Calculated properties

harmonic transition-state theory on r2SCAN+rVV10//rev-vdW-DF2 run on reaction Rh(CH2CHCHCH2)(Cp)* + O* → Rh(Cp)* + CH2CHCHCH2O* on Rh(111) (remark: the same calculation in rev-vdW-DF2 missed its lab check on barriers; an adsorbate's ring lies on the surface, and has nearly left its metal; DFT didn't follow the whole path; the slab's lower magnetic state isn't used) finished: log10 of the forward rate coefficient in s⁻¹ per surface site at 200 °C, for unit coverages of the reactants = -10.9, log10 of the forward rate coefficient in s⁻¹ per surface site at 300 °C, for unit coverages of the reactants = -6.9, log10 of the forward rate coefficient in s⁻¹ per surface site at 400 °C, for unit coverages of the reactants = -4.0
harmonic transition-state theory on optB88-vdW//rev-vdW-DF2 run on CC(O)O* → CO2* + C* on Ir(100) (remark: the same calculation in rev-vdW-DF2 missed its lab check on barriers) finished: log₁₀ of the forward rate constant kf (s⁻¹) at 200 °C = 7.9, log₁₀ of the forward rate constant kf (s⁻¹) at 300 °C = 8.9, log₁₀ of the forward rate constant kf (s⁻¹) at 400 °C = 9.7, common logarithm of the rate constant of the back reaction in s⁻¹ per site, at 300 °C and unit coverages = 5.4